DFT results

[r²SCAN] (101) tetragonal CoFeSrGe2 surface [I-4m2, No. 119], top layer half a layer of Sr, then Fe and, on the other side, top layer half a layer of Sr, then Co: γ_avg = 1.22 J/m², mean tensile surface stress averaged over in-plane directions = 0.4 N/m
[r²SCAN] (11-20) hexagonal SnNiSc surface [P-62m, No. 189], top layer 2 Sc, then Sn and, on the other side, top layer Sc, then 3 Ni: γ_avg = 1.55 J/m², mean tensile surface stress averaged over in-plane directions = 0.3 N/m
[r²SCAN] RuIn3 [P42/mnm], (001) surface, ending in RuIn over In and, on the other side, ending in In over In: γ_avg = 1.29 J/m², mean tensile surface stress averaged over in-plane directions = 0.8 N/m
[r²SCAN] (110) tetragonal MnW2B2 surface [P4/mbm, No. 127], top layer half a layer of B, then W and, on the other side, top layer half a layer of B, then W2B2: γ_avg = 3.56 J/m², mean tensile surface stress averaged over in-plane directions = 3.3 N/m